Na2Bi2SO3 in Imm2 by MACE-MPA-0 (machine-learned potential) (remark: doubtful: the cell and its end members may not have kept one structure) -> excess enthalpy over a mechanical mixture of I41/amd NaBiS2 and I41/amd NaBiO2 58.52 meV atom⁻¹